Calculated properties

the vanadium tin oxide V6Sn2O (space group Fm-3m) was studied in PBEsol+DMFT, where its largest lasting magnetic moment of any d shell in the paramagnetic regime equals 0.550 μ_B, its largest instantaneous d-shell moment m_inst equals 1.958 μ_B and its m*/m_band equals 1.630.
Within PBEsol+DMFT, the Pd-Au-In compound PdAu2In (space group P4/mmm) is found to have a largest lasting magnetic moment of any d shell in the paramagnetic regime of 0.018 μ_B, a largest instantaneous d-shell moment m_inst of 0.645 μ_B and a m*/m_band of 1.010.
Within PBEsol+DMFT, CrFe2Pd2 (space group I4/mmm) (at 4.5 GPa) is found to have a largest lasting magnetic moment of any d shell in the paramagnetic regime of 2.237 μ_B and a largest instantaneous d-shell moment m_inst of 2.709 μ_B.
Within PBEsol+DMFT, BaNiSn3 (space group I4mm) (+2% biaxial strain in the (001) plane, other dimensions held) is found to have a largest lasting magnetic moment of any d shell in the paramagnetic regime of 0.030 μ_B, a largest instantaneous d-shell moment m_inst of 0.950 μ_B and a m*/m_band of 1.109.
Within PBEsol+DMFT, MnFe2Si (space group Fm-3m) (+3.6% shear strain between [110] and [001]) is found to have a largest lasting magnetic moment of any d shell in the paramagnetic regime of 2.697 μ_B and a largest instantaneous d-shell moment m_inst of 3.037 μ_B.
Fe2Ni3 (space group I4/mmm) was studied in PBEsol+DMFT, where its largest lasting magnetic moment of any d shell in the paramagnetic regime equals 2.245 μ_B and its largest instantaneous d-shell moment m_inst equals 2.596 μ_B.
the cadmium cobalt phosphide CdCo2P2 (space group I4/mmm) (+1.5% equibiaxial strain in (100)) was studied in PBEsol+DMFT, where its largest lasting magnetic moment of any d shell in the paramagnetic regime equals 0.198 μ_B, its largest instantaneous d-shell moment m_inst equals 1.366 μ_B and its m*/m_band equals 1.377.
Within PBEsol+DMFT, the hafnium nickel aluminum antimonide Hf2Ni2AlSb (space group I-42d) is found to have a largest lasting magnetic moment of any d shell in the paramagnetic regime of 0.001 μ_B and a largest instantaneous d-shell moment m_inst of 1.008 μ_B.
Within PBEsol+DMFT, corundum V2O3 (space group R-3c) is found to have a largest lasting magnetic moment of any d shell in the paramagnetic regime of 1.083 μ_B, a largest instantaneous d-shell moment m_inst of 1.884 μ_B and a m*/m_band of 3.042.
LiScNiSn (space group F-43m) was studied in PBEsol+DMFT, where its largest lasting magnetic moment of any d shell in the paramagnetic regime equals 0.000 μ_B and its largest instantaneous d-shell moment m_inst equals 0.974 μ_B.
Within PBEsol+DMFT, WMo3S8 (space group P-6m2) is found to have a largest lasting magnetic moment of any d shell in the paramagnetic regime of 0.056 μ_B and a largest instantaneous d-shell moment m_inst of 1.726 μ_B.
Within PBEsol+DMFT, Cd2Ni3Si (space group R-3m) is found to have a largest lasting magnetic moment of any d shell in the paramagnetic regime of 0.055 μ_B, a largest instantaneous d-shell moment m_inst of 0.939 μ_B and a m*/m_band of 1.284.